{"formula": "monoclinic ordered Cd0.5Zn0.5Se0.75Te0.25", "sg": "C2", "case": "+1% biaxial strain in the (001) plane", "xc": "r²SCAN", "harmonic average of the effective mass of holes over crystal directions [m₀]": 0.239, "strain energy [meV/atom]": 1.078, "half-trace of the in-plane stress tensor (compression negative) [GPa]": 0.726}